Q: What does r2SCAN+rVV10 give for a-Al$_2$O$_3$-La$_2$O$_3$-Ta$_2$O$_5$ (34 mol% La$_2$O$_3$ and 6 mol% Ta$_2$O$_5$, balance Al$_2$O$_3$) (remark: a learned potential made the glass; this method failed its lab check; its conductivities tend to be low)?
A: The Allen–Feldman thermal conductivity κ$_{AF}$ at T = 600 K is 0.987 W m⁻¹ K⁻¹.

Task: estimate the r2SCAN+rVV10 result for a-Si$_{0.19}$B$_{0.38}$C$_{0.43}$ (ρ = 2.527 g/cm³) (remark: a learned potential made the glass; this method failed its lab check; its conductivities tend to be low).
Answer: Allen–Feldman thermal conductivity κ$_{AF}$ at T = 600 K 1.93 W m⁻¹ K⁻¹

Task: estimate the r2SCAN+rVV10 result for amorphous Ta52Ti21Nb7Te20 oxide (remark: a learned potential made the glass; this method failed its lab check; its conductivities tend to be low).
Answer: Allen–Feldman thermal conductivity κ$_{AF}$ at T = 100 K 0.356 W m⁻¹ K⁻¹, Allen–Feldman thermal conductivity κ$_{AF}$ at T = 150 K 0.481 W m⁻¹ K⁻¹, Allen–Feldman thermal conductivity κ$_{AF}$ at T = 200 K 0.572 W m⁻¹ K⁻¹, Allen–Feldman thermal conductivity κ$_{AF}$ at T = 250 K 0.638 W m⁻¹ K⁻¹, Allen–Feldman thermal conductivity κ$_{AF}$ at T = 400 K 0.750 W m⁻¹ K⁻¹ and Allen–Feldman thermal conductivity κ$_{AF}$ at T = 500 K 0.788 W m⁻¹ K⁻¹

Q: What does r2SCAN+rVV10 give for a-Al$_{0.74}$B$_{0.26}$O$_{1.5}$ (remark: a learned potential made the glass; this method failed its lab check; its conductivities tend to be low)?
A: The Allen–Feldman thermal conductivity κ$_{AF}$ at T = 600 K is 1.54 W m⁻¹ K⁻¹.

Task: estimate the r2SCAN+rVV10 result for a-Al$_2$O$_3$-SiO$_2$-CaO (28.1 mol% SiO$_2$ and 15.6 mol% CaO, balance Al$_2$O$_3$) (remark: a learned potential made the glass; this method failed its lab check; its conductivities tend to be low).
Answer: Allen–Feldman thermal conductivity κ$_{AF}$ at T = 100 K 0.511 W m⁻¹ K⁻¹, Allen–Feldman thermal conductivity κ$_{AF}$ at T = 150 K 0.779 W m⁻¹ K⁻¹, Allen–Feldman thermal conductivity κ$_{AF}$ at T = 200 K 0.979 W m⁻¹ K⁻¹, Allen–Feldman thermal conductivity κ$_{AF}$ at T = 250 K 1.13 W m⁻¹ K⁻¹, Allen–Feldman thermal conductivity κ$_{AF}$ at T = 400 K 1.37 W m⁻¹ K⁻¹ and Allen–Feldman thermal conductivity κ$_{AF}$ at T = 500 K 1.45 W m⁻¹ K⁻¹

Q: What does r2SCAN+rVV10 give for a-N$_{0.38}$H$_{0.3}$B$_{0.17}$Si$_{0.15}$ (ρ = 2.367 g/cm³) (remark: a learned potential made the glass; this method failed its lab check; its conductivities tend to be low)?
A: The Allen–Feldman thermal conductivity κ$_{AF}$ at T = 600 K is 1.33 W m⁻¹ K⁻¹.

Q: What does r2SCAN+rVV10 give for a-In$_2$O$_3$-ZnO-SiO$_2$ (36.2 mol% ZnO and 18.8 mol% SiO$_2$, balance In$_2$O$_3$) (remark: a learned potential made the glass; this method failed its lab check; its conductivities tend to be low)?
A: The Allen–Feldman thermal conductivity κ$_{AF}$ at T = 600 K is 0.788 W m⁻¹ K⁻¹.

Q: What does r2SCAN+rVV10 give for amorphous La61Al39 oxynitride with 49% N (remark: a learned potential made the glass; this method failed its lab check; its conductivities tend to be low)?
A: The Allen–Feldman thermal conductivity κ$_{AF}$ at T = 600 K is 0.822 W m⁻¹ K⁻¹.

Q: What does r2SCAN+rVV10 give for a-Al$_{0.5}$Y$_{0.5}$O$_{1.5}$ (remark: a learned potential made the glass; this method failed its lab check; its conductivities tend to be low)?
A: The Allen–Feldman thermal conductivity κ$_{AF}$ at T = 600 K is 1.11 W m⁻¹ K⁻¹.

Task: estimate the r2SCAN+rVV10 result for a-Zr$_{0.4}$Hf$_{0.39}$Al$_{0.21}$O$_x$N$_y$ (N/(N+O) = 0.07) (remark: a learned potential made the glass; this method failed its lab check; its conductivities tend to be low).
Answer: Allen–Feldman thermal conductivity κ$_{AF}$ at T = 100 K 0.427 W m⁻¹ K⁻¹, Allen–Feldman thermal conductivity κ$_{AF}$ at T = 150 K 0.613 W m⁻¹ K⁻¹, Allen–Feldman thermal conductivity κ$_{AF}$ at T = 200 K 0.755 W m⁻¹ K⁻¹, Allen–Feldman thermal conductivity κ$_{AF}$ at T = 250 K 0.860 W m⁻¹ K⁻¹, Allen–Feldman thermal conductivity κ$_{AF}$ at T = 400 K 1.03 W m⁻¹ K⁻¹ and Allen–Feldman thermal conductivity κ$_{AF}$ at T = 500 K 1.08 W m⁻¹ K⁻¹

Q: What does r2SCAN+rVV10 give for a-Si$_{0.95}$Ba$_{0.05}$O$_x$N$_y$ (N/(N+O) = 0.19) (remark: a learned potential made the glass; this method failed its lab check; its conductivities tend to be low)?
A: The Allen–Feldman thermal conductivity κ$_{AF}$ at T = 600 K is 1.05 W m⁻¹ K⁻¹.

Q: What does r2SCAN+rVV10 give for a-B$_{0.7}$N$_{0.3}$ (ρ = 2.633 g/cm³) (remark: a learned potential made the glass; this method failed its lab check; its conductivities tend to be low)?
A: The Allen–Feldman thermal conductivity κ$_{AF}$ at T = 600 K is 2.50 W m⁻¹ K⁻¹.

Task: estimate the r2SCAN+rVV10 result for a-Hf$_{0.82}$Si$_{0.18}$O$_2$ (remark: a learned potential made the glass; this method failed its lab check; its conductivities tend to be low).
Answer: Allen–Feldman thermal conductivity κ$_{AF}$ at T = 100 K 0.373 W m⁻¹ K⁻¹, Allen–Feldman thermal conductivity κ$_{AF}$ at T = 150 K 0.511 W m⁻¹ K⁻¹, Allen–Feldman thermal conductivity κ$_{AF}$ at T = 200 K 0.616 W m⁻¹ K⁻¹, Allen–Feldman thermal conductivity κ$_{AF}$ at T = 250 K 0.694 W m⁻¹ K⁻¹, Allen–Feldman thermal conductivity κ$_{AF}$ at T = 400 K 0.824 W m⁻¹ K⁻¹ and Allen–Feldman thermal conductivity κ$_{AF}$ at T = 500 K 0.865 W m⁻¹ K⁻¹

Q: What does r2SCAN+rVV10 give for amorphous Al60Zr29Lu11 oxide (remark: a learned potential made the glass; this method failed its lab check; its conductivities tend to be low)?
A: The Allen–Feldman thermal conductivity κ$_{AF}$ at T = 600 K is 1.28 W m⁻¹ K⁻¹.

Task: estimate the r2SCAN+rVV10 result for a-Si$_{0.67}$Al$_{0.33}$O$_x$N$_y$ (N/(N+O) = 0.37) (remark: a learned potential made the glass; this method failed its lab check; its conductivities tend to be low).
Answer: Allen–Feldman thermal conductivity κ$_{AF}$ at T = 600 K 1.50 W m⁻¹ K⁻¹

Q: What does r2SCAN+rVV10 give for a-Ge$_{32}$S$_{48}$Te$_{20}$ (remark: a learned potential made the glass; this method failed its lab check; its conductivities tend to be low)?
A: The Allen–Feldman thermal conductivity κ$_{AF}$ at T = 100 K is 0.142 W m⁻¹ K⁻¹, the Allen–Feldman thermal conductivity κ$_{AF}$ at T = 150 K is 0.156 W m⁻¹ K⁻¹, the Allen–Feldman thermal conductivity κ$_{AF}$ at T = 200 K is 0.163 W m⁻¹ K⁻¹, the Allen–Feldman thermal conductivity κ$_{AF}$ at T = 250 K is 0.167 W m⁻¹ K⁻¹, the Allen–Feldman thermal conductivity κ$_{AF}$ at T = 400 K is 0.172 W m⁻¹ K⁻¹ and the Allen–Feldman thermal conductivity κ$_{AF}$ at T = 500 K is 0.174 W m⁻¹ K⁻¹.

Task: estimate the r2SCAN+rVV10 result for amorphous As24Se39Te37 (remark: a learned potential made the glass; this method failed its lab check; its conductivities tend to be low).
Answer: Allen–Feldman thermal conductivity κ$_{AF}$ at T = 600 K 0.135 W m⁻¹ K⁻¹

Task: estimate the r2SCAN+rVV10 result for a-Sn$_{0.58}$In$_{0.42}$O$_{1.79}$ (remark: a learned potential made the glass; this method failed its lab check; its conductivities tend to be low).
Answer: Allen–Feldman thermal conductivity κ$_{AF}$ at T = 100 K 0.434 W m⁻¹ K⁻¹, Allen–Feldman thermal conductivity κ$_{AF}$ at T = 150 K 0.572 W m⁻¹ K⁻¹, Allen–Feldman thermal conductivity κ$_{AF}$ at T = 200 K 0.668 W m⁻¹ K⁻¹, Allen–Feldman thermal conductivity κ$_{AF}$ at T = 250 K 0.735 W m⁻¹ K⁻¹, Allen–Feldman thermal conductivity κ$_{AF}$ at T = 400 K 0.840 W m⁻¹ K⁻¹ and Allen–Feldman thermal conductivity κ$_{AF}$ at T = 500 K 0.871 W m⁻¹ K⁻¹

Task: estimate the r2SCAN+rVV10 result for a-Si$_{0.56}$Mg$_{0.44}$O$_x$N$_y$ (N/(N+O) = 0.48) (remark: a learned potential made the glass; this method failed its lab check; its conductivities tend to be low).
Answer: Allen–Feldman thermal conductivity κ$_{AF}$ at T = 100 K 0.522 W m⁻¹ K⁻¹, Allen–Feldman thermal conductivity κ$_{AF}$ at T = 150 K 0.794 W m⁻¹ K⁻¹, Allen–Feldman thermal conductivity κ$_{AF}$ at T = 200 K 0.988 W m⁻¹ K⁻¹, Allen–Feldman thermal conductivity κ$_{AF}$ at T = 250 K 1.13 W m⁻¹ K⁻¹, Allen–Feldman thermal conductivity κ$_{AF}$ at T = 400 K 1.35 W m⁻¹ K⁻¹ and Allen–Feldman thermal conductivity κ$_{AF}$ at T = 500 K 1.43 W m⁻¹ K⁻¹

Task: estimate the r2SCAN+rVV10 result for a-(Na$_2$O)$_{0.147}$(K$_2$O)$_{0.162}$(BaO)$_{0.184}$(P$_2$O$_5$)$_{0.507}$ (remark: a learned potential made the glass; this method failed its lab check; its conductivities tend to be low).
Answer: Allen–Feldman thermal conductivity κ$_{AF}$ at T = 600 K 0.461 W m⁻¹ K⁻¹

Q: What does r2SCAN+rVV10 give for a-Ge$_5$P$_{15}$Se$_{35}$Te$_{45}$ (remark: a learned potential made the glass; this method failed its lab check; its conductivities tend to be low)?
A: The Allen–Feldman thermal conductivity κ$_{AF}$ at T = 600 K is 0.136 W m⁻¹ K⁻¹.

Task: estimate the r2SCAN+rVV10 result for a-C$_{0.95}$H$_{0.05}$ (ρ = 3.186 g/cm³) (remark: a learned potential made the glass; the glass is under strong stress; this method failed its lab check; its conductivities tend to be low).
Answer: Allen–Feldman thermal conductivity κ$_{AF}$ at T = 600 K 3.79 W m⁻¹ K⁻¹

Q: What does r2SCAN+rVV10 give for a-Si$_{0.09}$C$_{0.85}$N$_{0.06}$ (ρ = 3.176 g/cm³) (remark: a learned potential made the glass; the glass is under strong stress; this method failed its lab check; its conductivities tend to be low)?
A: The Allen–Feldman thermal conductivity κ$_{AF}$ at T = 600 K is 2.73 W m⁻¹ K⁻¹.

Q: What does r2SCAN+rVV10 give for a-Si$_{0.57}$H$_{0.43}$ (ρ = 1.706 g/cm³) (remark: a learned potential made the glass; this method failed its lab check; its conductivities tend to be low)?
A: The Allen–Feldman thermal conductivity κ$_{AF}$ at T = 100 K is 0.264 W m⁻¹ K⁻¹, the Allen–Feldman thermal conductivity κ$_{AF}$ at T = 150 K is 0.332 W m⁻¹ K⁻¹, the Allen–Feldman thermal conductivity κ$_{AF}$ at T = 200 K is 0.375 W m⁻¹ K⁻¹, the Allen–Feldman thermal conductivity κ$_{AF}$ at T = 250 K is 0.402 W m⁻¹ K⁻¹, the Allen–Feldman thermal conductivity κ$_{AF}$ at T = 400 K is 0.443 W m⁻¹ K⁻¹ and the Allen–Feldman thermal conductivity κ$_{AF}$ at T = 500 K is 0.455 W m⁻¹ K⁻¹.

Task: estimate the r2SCAN+rVV10 result for a-Hf$_{0.8}$Al$_{0.2}$O$_{1.9}$ (remark: a learned potential made the glass; this method failed its lab check; its conductivities tend to be low).
Answer: Allen–Feldman thermal conductivity κ$_{AF}$ at T = 100 K 0.390 W m⁻¹ K⁻¹, Allen–Feldman thermal conductivity κ$_{AF}$ at T = 150 K 0.553 W m⁻¹ K⁻¹, Allen–Feldman thermal conductivity κ$_{AF}$ at T = 200 K 0.683 W m⁻¹ K⁻¹, Allen–Feldman thermal conductivity κ$_{AF}$ at T = 250 K 0.780 W m⁻¹ K⁻¹, Allen–Feldman thermal conductivity κ$_{AF}$ at T = 400 K 0.942 W m⁻¹ K⁻¹ and Allen–Feldman thermal conductivity κ$_{AF}$ at T = 500 K 0.994 W m⁻¹ K⁻¹

Task: estimate the r2SCAN+rVV10 result for a-Si$_{0.26}$C$_{0.61}$N$_{0.13}$ (ρ = 2.732 g/cm³) (remark: a learned potential made the glass; this method failed its lab check; its conductivities tend to be low).
Answer: Allen–Feldman thermal conductivity κ$_{AF}$ at T = 600 K 1.75 W m⁻¹ K⁻¹

Task: estimate the r2SCAN+rVV10 result for amorphous Sb22As20S32Se26 (remark: a learned potential made the glass; this method failed its lab check; its conductivities tend to be low).
Answer: Allen–Feldman thermal conductivity κ$_{AF}$ at T = 100 K 0.150 W m⁻¹ K⁻¹, Allen–Feldman thermal conductivity κ$_{AF}$ at T = 150 K 0.161 W m⁻¹ K⁻¹, Allen–Feldman thermal conductivity κ$_{AF}$ at T = 200 K 0.166 W m⁻¹ K⁻¹, Allen–Feldman thermal conductivity κ$_{AF}$ at T = 250 K 0.169 W m⁻¹ K⁻¹, Allen–Feldman thermal conductivity κ$_{AF}$ at T = 400 K 0.172 W m⁻¹ K⁻¹ and Allen–Feldman thermal conductivity κ$_{AF}$ at T = 500 K 0.173 W m⁻¹ K⁻¹

Task: estimate the r2SCAN+rVV10 result for amorphous Al54Ba25Si16Sr5 oxynitride with 12% N (remark: a learned potential made the glass; this method failed its lab check; its conductivities tend to be low).
Answer: Allen–Feldman thermal conductivity κ$_{AF}$ at T = 600 K 0.822 W m⁻¹ K⁻¹

Task: estimate the r2SCAN+rVV10 result for a-Sb$_{26}$Te$_{74}$ (remark: a learned potential made the glass; this method failed its lab check; its conductivities tend to be low).
Answer: Allen–Feldman thermal conductivity κ$_{AF}$ at T = 600 K 0.166 W m⁻¹ K⁻¹

Task: estimate the r2SCAN+rVV10 result for a-C$_{0.47}$Si$_{0.46}$H$_{0.07}$ (ρ = 2.672 g/cm³) (remark: a learned potential made the glass; this method failed its lab check; its conductivities tend to be low).
Answer: Allen–Feldman thermal conductivity κ$_{AF}$ at T = 100 K 0.510 W m⁻¹ K⁻¹, Allen–Feldman thermal conductivity κ$_{AF}$ at T = 150 K 0.816 W m⁻¹ K⁻¹, Allen–Feldman thermal conductivity κ$_{AF}$ at T = 200 K 1.03 W m⁻¹ K⁻¹, Allen–Feldman thermal conductivity κ$_{AF}$ at T = 250 K 1.19 W m⁻¹ K⁻¹, Allen–Feldman thermal conductivity κ$_{AF}$ at T = 400 K 1.42 W m⁻¹ K⁻¹ and Allen–Feldman thermal conductivity κ$_{AF}$ at T = 500 K 1.50 W m⁻¹ K⁻¹

Task: estimate the r2SCAN+rVV10 result for a-Si$_{0.11}$C$_{0.89}$ (ρ = 3.146 g/cm³) (remark: a learned potential made the glass; this method failed its lab check; its conductivities tend to be low).
Answer: Allen–Feldman thermal conductivity κ$_{AF}$ at T = 100 K 0.403 W m⁻¹ K⁻¹, Allen–Feldman thermal conductivity κ$_{AF}$ at T = 150 K 0.747 W m⁻¹ K⁻¹, Allen–Feldman thermal conductivity κ$_{AF}$ at T = 200 K 1.09 W m⁻¹ K⁻¹, Allen–Feldman thermal conductivity κ$_{AF}$ at T = 250 K 1.40 W m⁻¹ K⁻¹, Allen–Feldman thermal conductivity κ$_{AF}$ at T = 400 K 2.04 W m⁻¹ K⁻¹ and Allen–Feldman thermal conductivity κ$_{AF}$ at T = 500 K 2.30 W m⁻¹ K⁻¹

Task: estimate the r2SCAN+rVV10 result for a-SiO$_2$-BaO-Nb$_2$O$_5$ (32.8 mol% BaO and 13 mol% Nb$_2$O$_5$, balance SiO$_2$) (remark: a learned potential made the glass; this method failed its lab check; its conductivities tend to be low).
Answer: Allen–Feldman thermal conductivity κ$_{AF}$ at T = 100 K 0.315 W m⁻¹ K⁻¹, Allen–Feldman thermal conductivity κ$_{AF}$ at T = 150 K 0.401 W m⁻¹ K⁻¹, Allen–Feldman thermal conductivity κ$_{AF}$ at T = 200 K 0.459 W m⁻¹ K⁻¹, Allen–Feldman thermal conductivity κ$_{AF}$ at T = 250 K 0.502 W m⁻¹ K⁻¹, Allen–Feldman thermal conductivity κ$_{AF}$ at T = 400 K 0.578 W m⁻¹ K⁻¹ and Allen–Feldman thermal conductivity κ$_{AF}$ at T = 500 K 0.606 W m⁻¹ K⁻¹